First-principles data

crystal & space group & system & functional & remark & result & expt. \\
\hline
Hf$_{4}$CrN$_{5}$ & I4/m & - & MACE-MPA-0 (machine-learned potential) & - & G$_{VRH}$ 106.5 GPa; E$_{VRH}$ 277.4 GPa; elastic constant C$_{11}$ 383.6 GPa; elastic constant C$_{12}$ 167.0 GPa; elastic constant C$_{13}$ 144.2 GPa; elastic constant C$_{33}$ 419.9 GPa & - \\
monoclinic Sn3SSeTe & Cm & - & PBE & - & crystal density 5.538 g cm⁻³; mean distance to the closest neighbouring atom 2.856 angstrom; lattice constant a 18.87 angstrom; unit-cell edge length b 4.310 angstrom; lattice constant c 4.473 angstrom; conventional unit-cell parameter β 101.4 deg & - \\
Ga$_{3}$AlN$_{4}$ & P3m1 & (0001)-plane biaxial strain: +3%, cell clamped out of plane & r²SCAN & - & calculated E$_{g}$ 2.39 eV & Al0.25Ga0.75N (alloy, amorphous): optical gap 4.1 eV (film, from transmission cutoff near 300 nm, UV-visible transmission) \\
InAlN$_{2}$ & R-3m & - & rev-vdW-DF2 & - & calculated minimum direct band gap 1.982 eV & Al0.5In0.5N (alloy, wurtzite, P63mc): optical gap 2.56 eV (film, sputtered on sapphire, degenerate n-type 10^20-10^21 cm-3, Burstein-Moss shifted) \\
NiCuIn$_{4}$ & I422 & lattice fixed to that of AgCuIn$_{4}$ & PBE & - & mean distance to the closest neighbouring atom 2.860 angstrom; ⟨d$_{NN}$⟩ (Ni site, 10-fold coordination) 2.876 angstrom & - \\
WGeSi & I4mm & - & LDA & - & total DOS at the Fermi energy 0.117 states/eV per atom & - \\
HgInSSe & P-6m2 & - & PBE+D3(BJ) & - & volume 27.3 Å3/atom & - \\
Ga$_{5}$AlP$_{6}$ & Cm & -2% (001) biaxial strain & PET-OMAD-S+D3(BJ) (machine-learned potential) & - & E$_{strain}$ 9.301 meV per atom; direction-averaged in-plane stress σ$_{ip}$ (positive for tension) -3.892 GPa & - \\
TiNbN$_{2}$ & C2/m & - & PBEsol & - & lattice constant a 10.05 angstrom; unit-cell edge length b 3.033 angstrom; lattice constant c 5.294 angstrom; crystal density 7.070 g cm⁻³; mean distance to the closest neighbouring atom 2.119 angstrom; conventional unit-cell parameter β 100.5 deg & - \\
LaTaN$_{2}$O & Fmmm & -2% [010] uniaxial strain & r²SCAN & - & CBM effective mass 0.38 m_0 & - \\
Ti & Im-3m & - & PBE & doubtful: the cell is unstable against strain in DFT & elastic constant C$_{11}$ 93.19 GPa; elastic constant C$_{12}$ 113.7 GPa; elastic constant C$_{44}$ 41.79 GPa & - \\
CsCrTe$_{2}$O$_{6}$ & P6$_{3}$mc & - & PBE+U & - & formation energy from the elements -1.83 eV/atom & - \\
Al$_{4}$P$_{3}$As & I-42m & -1% (001) biaxial strain & LDA & - & CBM effective mass 0.31 m_0 & - \\
GeSi$_{2}$C$_{2}$ & R3m & +1.6% (0001) biaxial strain & PBEsol & - & volume 12.7 Å3/atom & - \\
AgInI$_{4}$ & R-3m & - & optB88-vdW & - & D(E) averaged from about 0.4 eV below to about 0.4 eV above E$_{F}$ 0.851 states/eV per atom & - \\
LiDyPd4 & F-43m & -1.5% biaxial strain in the (001) plane & PBEsol & doubtful: the cells may be in different spin or electronic states, so their differences needn't come from the stated change & out-of-plane strain normal to (001) 1.474 % & - \\